First-principles data

r2SCAN+rVV10 predicts that the reaction Zn-O-H* + Ti(OMe)4 → Zn-O-Ti(OMe)3* + MeOH (next cycle's ligand exchange; following O-H* + ZnMe2 → O-ZnMe* + CH4 and then O-ZnMe* + H2O → O-Zn(OH)* + CH4; the grafted Zn is bonded to one O and one OH of the surface) on α-cristobalite SiO₂(101) at a hydroxyl coverage of 4.9 nm⁻² (one OH per silanol Si) (in-plane supercell area of 1.63 nm²) has a d(Ti–O) of the new bond in the product of 1.74 angstrom. r2SCAN+rVV10 predicts that the reaction O-H* + Ti(OiPr)4 → O-Ti(OiPr)3* + iPrOH (first ligand exchange) on hydroxylated monoclinic ZrO2(-111), with 4.5 bridging OH per nm² (1.33 nm² cell) has a d(Ti–O) of the new bond in the product of 1.76 angstrom.